First-principles data

reaction BiF3(g) → BiF2(g) + F(g) by ωB97M-V//ωB97X-D3(BJ) (remark: not checked against measurements) → bond cleavage energy at 0 K 4.37 eV